Formula; Symmetry; System; Method; Result
HfCaNa₂O₄; C2/m; -; PBEsol ΔSCF; "Stokes shift of the Ce³⁺ emission 0.26 eV; energy depth of the 5d state of trivalent cerium below the conduction-band edge 0.46 eV"
Ca₄BaS₅; C2/m; site: Ba; PBEsol ΔSCF; Stokes shift of the Ce³⁺ emission 0.26 eV